HSE06-D3(BJ)//r2SCAN+rVV10 predicts that the reaction Al(acnac)* + Hacnac(g) → Al(acnac)2* + H* (on O) (acnac = 4-iminopent-2-en-2-olate) at a top Al atom (originally bonded to 3 O) on bare alpha-Al2O3(0001) (cell area 1.37 nm²) (remark: not checked against measurements; a state may be metastable; crowded by its periodic images) has a reaction energy of the ligand's uptake of -2.64 eV. RPBE//r2SCAN+rVV10 predicts that the reaction Hf* + F* + HI(g) → HfI* + HF(g) at a top Hf atom (originally bonded to already come out onto the surface, 6.3 Å from its site, and has 6 F) on fluorinated monoclinic HfO2(-111), with 18.3 F per nm² (in a rebuilt form of the surface, 1.31 nm² cell) (remark: not checked against measurements; the surface has many rebuilt forms, and lower ones may exist; the surface is metastable, as it has a lower form) has a reaction energy of the ligand's uptake of 0.75 eV.